Calculated properties

Crystal  Space group  Method  Remark  Formation energy [eV/atom]  expt.
tetragonal Sr2RuRhSi2  P-4m2, No. 115  PET-MAD-S 1.6 (machine-learned potential)  -  -0.76  -
Zr4ZnAg3In4  Imm2  DFT (r2SCAN)  -  -0.27  -
hexagonal Pd2Si  P-62m, No. 189  PET-OMat-S (machine-learned potential)  -  -0.69  formation enthalpy = -0.8297 eV/atom
tetragonal Au2AgCuIn2  P-4m2, No. 115  PET-OMat-S (machine-learned potential)  -  -0.06  -
trigonal IrTeBr  P3m1, No. 156  r2SCAN+D3(BJ)  -  -0.41  -
Ga3AlP3N  R3m  N12  doubtful: it includes the strain energy of another functional's geometry  -0.34  -
orthorhombic AgIn  Pmma, No. 51  SCAN  doubtful: it includes the strain energy of another functional's geometry  -0.01  -
tetragonal Zr2Pt2AlSb  I-42d, No. 122  DFT (LDA)  doubtful: it includes the strain energy of another functional's geometry  -1.05  -